Formula & System & Method & Remark & IR intensity per cell with the field normal to the surface [km/mol] \\
\hline
(10$\bar{1}$0) surface of α-quartz SiO$_2$ bearing 7.6 vicinal silanols per nm² & band of the bend of OH bonded to Si (the lower in wavenumber of 2 such; one mode per cell) at the reacting site after the step O-H* + HfCl4 → O-HfCl3* + HCl, A$_{cell}$ = 1.3 nm² & DFT (PBEsol) & not checked against measurements; the product may have lower forms & 20 \\